| Compound | Case | Method | Remark | C_Q(²H) [MHz] | Quadrupolar asymmetry parameter ηQ |
|---|---|---|---|---|---|
| a-InGaZnO₄ at a low density of 5.24 g/cm³ | H atom (of a hydroxyl; nearest O at 0.973 and 2.14 Å; its O has Ga at 1.89 Å (which has 4 O), Zn at 2.02 Å (4 O)) at interstitial H (charge +1; as a hydroxyl; nearest metals Ga at 2.4 Å, Zn at 2.5 Å, Ga at 2.7 Å, Ga at 3.4 Å and Zn at 3.5 Å) | LAK on r²SCAN geometries | such values missed their lab check, which had only other elements; a learned potential made the glass | 0.274 | 0.07 |